DFT results

In the lab, ZrI2 (phase not stated) shows a formation enthalpy of -259 kJ/mol (298 K). r2SCAN+rVV10 gives alpha-zirconium diiodide (P21/m, #11) an energy above hull of 0.0 meV/atom, a cohesive energy of 4.01 eV/atom, a density of 5.94 g/cm³ and a formation energy with spin-orbit coupling of -1.030 eV/atom.

DFT (r2SCAN) predicts that monoclinic Ti2GeSi (P21/m, #11) has an interband ε2 (3 eV) of 11 and an interband ε2 (5 eV) of 13.

r2SCAN+rVV10 predicts that rhombohedral RbK3Tl4Cl8 (R-3m, #166) has a quadrupole coupling size (K) of 0.285 MHz and a highest NQR line (K) of 0.148 MHz.

r2SCAN+rVV10 gives orthorhombic Ca5Po4Se (Immm, #71) a mean Bader charge (Ca) of 1.46 e, a mean Bader charge (Po) of -1.44 e and a mean Bader charge (Se) of -1.54 e.

DFT (r2SCAN) gives NiNb4C2S4 (P2/m) an elastic constant (C11) of 283 GPa, an elastic constant (C12) of 72.6 GPa, an elastic constant (C13) of 76.9 GPa, an elastic constant (C22) of 288 GPa, an elastic constant (C23) of 83.1 GPa and an elastic constant (C33) of 200 GPa.

DFT (r2SCAN) gives BaY2MnS5 (I4/mcm) a mean Bader charge (Ba) of 1.52 e, a mean Bader charge (Y) of 2.03 e, a mean Bader charge (Mn) of 1.16 e and a mean Bader charge (S) of -1.35 e.

DFT (r2SCAN) gives rhombohedral CuMnSeS (R3m, #160) a field gradient Vzz (Cu) of -2.56 ×10²¹ V/m², a field gradient's asymmetry (Cu) of 0.21, a quadrupole coupling size (Cu) of 13.6 MHz, a highest NQR line (Cu) of 6.86 MHz, a field gradient Vzz (Mn) of 1.56 ×10²¹ V/m² and a field gradient's asymmetry (Mn) of 0.18.

DFT (r2SCAN) gives BaEuInNbO6 (F-43m) a volume of 14.0 Å³ per atom.